DFT results

BaNi2PAs (I4mm, #107) was studied in DFT-LDA, where its density of states within about 0.2 eV of the Fermi energy equals 0.749 states/eV per atom.

the Ni(111) surface (5.9 Å thick layer) was studied in DFT (PBE), where its density of states within about 0.2 eV of the Fermi energy equals 1.734 states/eV per atom, its spin polarisation in the vicinity of the Fermi level equals -81.89 % and its highest spin moment of any atom equals 0.752 μ_B.

A sheet of MoReS2Se2 (P21/m, #11) (2L) was studied in PBE+D3(BJ), where its density of states within about 0.2 eV of the Fermi energy equals 0.442 states/eV per atom.

the FeB-type HfSi(100) surface (6.8 Å thick layer) was studied in DFT (PBE) (remark: doubtful: the k-mesh, or the interpolation on it, may be too coarse), where its density of states within about 0.2 eV of the Fermi energy equals 0.470 states/eV per atom.

Within r2SCAN+rVV10, a sheet of HfSeTe (P3m1, #156) (1-layer) is found to have a density of states within about 0.2 eV of the Fermi energy of 0.136 states/eV per atom.

Within DFT (r2SCAN), the 1T-PdTe2(10-10) surface (10.6 Å thick layer) (remark: doubtful) is found to have a density of states within about 0.2 eV of the Fermi energy of 0.280 states/eV per atom.

AgInTe2 (R-3m, #166) was studied in optB88-vdW, where its density of states within about 0.2 eV of the Fermi energy equals 0.536 states/eV per atom and its average vF equals 6.216 10⁵ m/s.

Within DFT (PBEsol), the (010) surface of Fe3Ni2 (Fmmm) (3.8 Å film) is found to have a density of states within about 0.2 eV of the Fermi energy of 1.147 states/eV per atom, a spin polarisation in the vicinity of the Fermi level of -66.00 % and a highest spin moment of any atom of 2.762 μ_B.

Within r2SCAN+D3(BJ), GdYSb2 (R-3m) (remark: doubtful) is found to have a density of states within about 0.2 eV of the Fermi energy of 0.108 states/eV per atom and a spin polarisation in the vicinity of the Fermi level of 19.08 %.

Within DFT (PBEsol), the Ti(110) surface (Fm-3m, #225) (8.6 Å thick layer) is found to have a density of states within about 0.2 eV of the Fermi energy of 1.496 states/eV per atom.

the ZrNiSi2(100) surface (Pmn21, #31) (7.7 Å thick layer) was studied in DFT (PBEsol), where its density of states within about 0.2 eV of the Fermi energy equals 0.359 states/eV per atom.

Within WC, the beta1-NiZn(110) surface (9.6 Å thick layer) is found to have a density of states within about 0.2 eV of the Fermi energy of 0.455 states/eV per atom.